* low-density amorphous InGaZnO4 (4.75 g/cm³), In atom (neighbours O at 2.06, 2.06, 2.07 and 2.09 Å; nearest metal Ga at 3.28 Å; 3.86 Å from the defect) at an O vacancy (charge +1; the missing O was bonded to 3 In; nearest metals In at 2.1 Å, In at 2.3 Å, In at 2.5 Å, Ga at 3.2 Å and Zn at 3.6 Å): r2SCAN (remark: a learned potential made the glass; it may ionize in a larger cell; this form is never the stable one in HSE06) Ns↑ − Ns↓ in the atom's PAW sphere 0.009 electrons, p contribution to the atom's net spin in its projector augmented-wave (PAW) sphere 0.000 electrons, l = 2 spin population in the atom's PAW augmentation sphere 0.000 electrons